{"compound": "SrSeBr", "space_group": "P21/c", "method": "an independent-particle absorption spectrum (r2SCAN, shifted to HSE06's gap)", "IPA optical dielectric constant": 6.53, "independent-particle birefringence Δn in the long-wavelength limit": 0.828, "index of refraction n(λ → ∞) at the independent-particle level": 2.56, "calculated blueshift of the optical absorption onset from the electronic band gap [eV]": 0.49}